Simulation summary

compound & case & functional & remark & isotropic ¹¹⁵In hyperfine coupling a [MHz] & axial ¹¹⁵In hyperfine coupling b (A∥ = a + 2b) [MHz] \\
\hline
c-indium oxide & N at an interstitial site, charge +2, spin 1/2, about C1 symmetry, nucleus: In with 5 O at 2.09 to 2.23 Å and 1 N at 2.29 Å, 2.29 Å from the atom with the most spin & PBEsol on HSE06 geometries & the isotropic part lacks core polarization & 68.5 & 3.50 \\